CoPt₂Ni₃ [No. 156], (112̄0) surface, 6.6 Å film; r2SCAN; mean density of states in a window of roughly ±0.2 eV centred on EF: 0.809 states/eV per atom; spin polarisation in the vicinity of the Fermi level: -60.85 %; maximum site-projected spin moment: 2.156 μB
Ga3Al3P4As2 [P-4m2]; HSE06; calculated largest Eg near the Fermi energy: 2.118 eV; calculated occupied-unoccupied gap: 2.118 eV
Al₂SnI₂Br₄ [No. 1]; r2SCAN (remark: doubtful: it includes the strain energy of another functional's geometry); ΔH_mix relative to Al₂SnI₆ (R3) and Al₂SnBr₆ (R3): -1.344 meV/atom
SrAu2Sn2 [P21/m], (010) surface, 9.2 Å film; MS-PBEl; mean density of states in a window of roughly ±0.2 eV centred on EF: 0.489 states/eV per atom
BaInTaO₅, (110)-oriented slab, about 11 Å thick (on the ordered crystal's own axes), with Ra for the outermost Ba; HISS; IP: 6.74 eV
NiCuSb₂ [No. 164]; r2SCAN+rVV10 (remark: doubtful: it includes the strain energy of another functional's geometry); formation energy per atom: -0.15 eV per atom
Sc₃Zn₂Ga [No. 123], neutral Sc-on-Zn antisite, 24-atom cell, from the pure elements; PET-MAD-S 1.6 (machine-learned potential); E_form: 1.51 eV
Ti5NbAl2C4 [P3m1], neutral Al-on-Ti antisite (site 3 of 5), 48-atom cell, from the pure elements; HSE06 (remark: doubtful: it includes the strain energy of another functional's geometry); E_form: 1.95 eV
KIO₃ [No. 146], N substituting for O (site 2 of 4), 1 in 24; PBEsol; total spin moment ms of the cell: 1 μB; maximum site-projected spin moment: 0.571 μB
Ta3Au [P4/mmm], (110) surface, 4.8 Å film; PBEsol; vacuum work function: 4.59 eV
Na₃GaF₆ [No. 148], Pb substituting for Ga, 1 in 4; PBEsol; total spin moment ms of the cell: 1 μB; maximum site-projected spin moment: 0.221 μB
TaSnSSe₃, ultrathin sheet; vdW-DF3-opt1 (remark: doubtful); vacuum work function: 5.39 eV
Au₃Ag₄ [No. 71], (010) surface, 6.1 Å film; PBEsol (remark: doubtful); mean density of states in a window of roughly ±0.2 eV centred on EF: 0.342 states/eV per atom
In₄GaAl₃N₈ [No. 8], neutral vacant Al site (site 2 of 3), 32-atom cell; PBE0 (remark: doubtful: the cell, or its vacuum, may be too small for this result); calculated largest Eg near the Fermi energy: 2.321 eV; calculated occupied-unoccupied gap: 2.321 eV; total spin moment ms of the cell: 1 μB; maximum site-projected spin moment: 0.737 μB
Sc₄GaAl₂N₇ [No. 8], Pb substituting for Sc (site 3 of 4), 1 in 12; r2SCAN; substitution energy E_sub: 8.43 eV
Nb₂Mo₂O₁₁ [No. 166]; rVV10; calculated band gap: 2.17 eV